{"compound": "dissociation step [Pt(HSO4)(H2O)3]⁺ = [Pt(SO4)(H2O)3] + H⁺ (aqueous)", "system": "ligand, in any protonation state: sulfate", "method": "r2SCAN-D4/SMD//B3LYP-D4 with 12 explicit outer waters", "remark": "the same calculation in ωB97M-V/SMD missed its lab check; the method's mean absolute error on like measurements is 2.6 log units", "pKa at 25 °C": -5.1}
{"compound": "B substituting for Si at the coincidence interface of tetragonal WSi2(110) with Si-terminated 3C-SiC(111)", "system": "one solute atom per 0.71 nm², matched at 4:9 surface cells, rotated by 0.2°, SiC strained by -1.7% and -2.5%", "method": "r2SCAN", "remark": "not checked against measurements; an idealized interface, with no sites tried inside the SiC", "segregation energy from a substitutional site in bulk WSi2 (negative if bound) (most stable site) [eV]": 0.09}
{"compound": "clean alpha-Al2O3 (0001)", "system": "etch step COF2(g) → COF (on 1 Al and 1 O) + F (on 1 Al), with the surface's Al-Al, Al-O and Al-O parted (COF2 breaking its C-F bond), 1.37 nm² cell", "method": "transition-state theory on HSE06-D3(BJ)//r2SCAN+rVV10", "remark": "not checked against measurements; a higher saddle may lie on the way; a lower path may exist", "log10 of the rate of crossing the barrier in s⁻¹ (from the gas at 1 Torr, per free site, 250 °C)": 3.0, "log10 of the rate of crossing the barrier in s⁻¹ (from the gas at 1 Torr, per free site, 600 °C)": 2.4, "log10 of the rate constant of crossing the barrier in s⁻¹ (from the adsorbed state, 25 °C)": 2.3, "log10 of the rate constant of crossing the barrier in s⁻¹ (from the adsorbed state, 250 °C)": 6.5, "log10 of the rate constant of crossing the barrier in s⁻¹ (from the adsorbed state, 600 °C)": 8.9}
{"compound": "polar orthorhombic (Pca21) ZrO2 with Sr on 6.25% of the cation sites and Nb on 12.5% of the cation sites", "system": "stress-free, one quasi-random Zr26Nb4Sr2O64 cell", "method": "HSE06", "remark": "not checked against measurements", "Hill bulk modulus [GPa]": 159, "Hill shear modulus [GPa]": 85}
{"compound": "diamond-cubic Ge", "space_group": "Fd-3m", "system": "interstitial Mn, at the measured lattice, charge +1, spin 2, about C3v symmetry, nucleus: Ge with 4 Ge at 2.43 to 2.53 Å and 1 Mn at 2.88 Å, 2.88 Å from the atom with the most spin, mean of 3 alike", "method": "DD-PBE0 on HSE06 geometries", "remark": "the isotropic part lacks core polarization", "isotropic ⁷³Ge hyperfine coupling a [MHz]": -1.86, "axial ⁷³Ge hyperfine coupling b (A∥ = a + 2b) [MHz]": 0.20}
{"compound": "the reaction MoO2Br2* → MoOBr2* + O* on Si-terminated tetragonal MoSi2(112) precovered with 6.5 CH3 per nm²", "system": "1.24 nm² cell", "method": "harmonic transition-state theory on r2SCAN+rVV10//rev-vdW-DF2", "remark": "the same calculation in rev-vdW-DF2 missed its lab check on clean surfaces' barriers; the surface itself rearranges; the layer rearranges into a higher form than its reference, and a lower one may exist; it may split as it lands; the layer has a lower arrangement that the search missed; the saddle has no imaginary mode on a rigid slab; may include a further rebuilding of the surface; may be too fast, as any rise to the separated fragments isn't counted", "log10 of the forward rate constant in s⁻¹ (200 °C)": 10.4, "log10 of the forward rate constant in s⁻¹ (300 °C)": 10.8, "log10 of the forward rate constant in s⁻¹ (400 °C)": 11.1}
{"compound": "bare Au(111) surface", "system": "ordered monolayer of the carboxylic acid C7HF5O2 (R-COOH → RCOO* + ½ H2, R = pentafluorophenyl), 3.43 molecules per nm², 2 per cell", "method": "rev-vdW-DF2", "remark": "this kind of calculation missed its lab check; such changes were mostly too negative; without the herringbone reconstruction", "change in work function on coating [eV]": 0.83}
{"compound": "Y-doped wurtzite AlN with Y on 16.7% of cation sites, confined to alternate (0001) planes", "system": "stress-free, Al40Y8N48 cell, uniform polarization reversal through the layered hexagonal structure", "method": "r2SCAN+rVV10", "volume per cation site (at the transition state) [Å³]": 21.98, "c/a ratio (at the transition state)": 1.280, "computed band gap (at the transition state) [eV]": 2.52}
{"compound": "product complex of the gas-phase ligand exchange Cu(iPr-amd) + SiH2I2 → CuI + SiH2IN(C(CH3)(NCH(CH3)2))(CH(CH3)2)", "system": "singlet; iPr-amd: N,N'-diisopropylacetamidinate", "method": "r2SCAN-D4//ωB97X-D3(BJ)", "remark": "not checked against measurements", "enthalpy at 298 K relative to the separated reactants [kJ/mol]": -271.5}
{"compound": "hydrogenated amorphous silicon carbide (SiC:H) with 42% H (modelled as Si40C44H60)", "system": "reaction Si-CH3 + CH3OH → Si-OCH3 + CH4 of one molecule with one Si-CH3 bond, at one 1.88 Å bond picked as typical, with the attacked Si bonded to 4 C, and the leaving C to 3 H and 1 Si at angles of 106°, 108° and 120° to the bond", "method": "r2SCAN+rVV10", "remark": "this method missed its lab check on reaction energies; the glass is a bond-switching model", "reaction energy (from the free gas and the empty glass, with the by-product removed to the gas, negative if favourable) [eV]": -1.33}
{"compound": "a-InGaO (In:Ga = 3:1)", "system": "In atom (bonded to 6 O; 2.41 Å from the defect) at interstitial H (charge +1; as a hydroxyl; nearest metals In at 2.4 Å, In at 2.4 Å, In at 2.8 Å, In at 2.9 Å and In at 2.9 Å)", "method": "r2SCAN", "remark": "not checked against measurements; a learned potential made the glass; without the cell's charged background, about 0.2 eV higher per unit of positive charge; with the core hole its sign may differ", "initial-state In 1s binding-energy shift (relative to its element's mean in the defect-free film) [eV]": 0.33, "initial-state In 1s binding-energy shift (relative to the same atom without the defect) [eV]": -0.06}
{"compound": "reaction Mo((CH3)3CN)(N(CH3)2)2* → Mo((CH3)3CN)(N(CH3)2)* + N(CH3)2* on Mo/N-terminated β-Mo2N(001)", "method": "rev-vdW-DF2", "remark": "this method missed its lab check; the program warned about an electronic state; only an estimate, as no saddle converged", "activation barrier from the adsorbed reactant [eV]": 0.44}
{"compound": "wurtzite AlN", "system": "nickel replacing aluminum, charge 0, spin 3/2, about C3v symmetry, nucleus: Al with 4 N at 1.89 to 1.90 Å, 3.07 Å from the atom with the most spin, mean of 3 alike", "method": "r2SCAN on HSE06 geometries", "remark": "the isotropic part lacks core polarization", "isotropic ²⁷Al hyperfine coupling a [MHz]": 0.26, "axial ²⁷Al hyperfine coupling b (A∥ = a + 2b) [MHz]": 0.62}
{"compound": "loss of one H atom from adsorbed CH3CH2OH to the Ir(111) surface, leaving CH2CH2OH* and H*, at a CO precoverage of 7.8 per nm²", "system": "1.03 nm² cell", "method": "rev-vdW-DF2", "remark": "this method missed its lab check on clean surfaces' barriers; the barrier may be too high, as the path starts above the reactants' lowest state; the layer rearranges into a higher form than its reference, and a lower one may exist", "energy of the transition state relative to the gas-phase reactant [eV]": 0.64, "energy of the transition state less that on the clean surface, both relative to the gas [eV]": 0.80}
{"compound": "clean Mo(110) surface", "system": "F atom (bonded to C, and to Mo of the surface; one of 2 alike) of intact adsorbed CF3, coverage 0.89 per nm²", "method": "r2SCAN+rVV10", "bond length F-C [Å]": 1.44, "bond length F-Mo (to the surface) [Å]": 2.36, "height above the adsorbate-free surface's top heavy atom [Å]": 2.3}
{"compound": "a single Co adatom at a B step (with a triangular microfacet) of Mg(0001)", "method": "PBEsol", "remark": "the same calculation in r2SCAN+rVV10 missed its lab check on barriers; the adatom is metastable, as it's lower once it enters or rearranges the surface", "hopping barrier on the upper terrace [eV]": 0.076, "hopping barrier along the step's foot [eV]": 0.291, "barrier for descending the step by a hop, from its upper edge [eV]": 0.610, "Ehrlich-Schwoebel barrier by a hop (descent saddle less terrace saddle) [eV]": 0.534}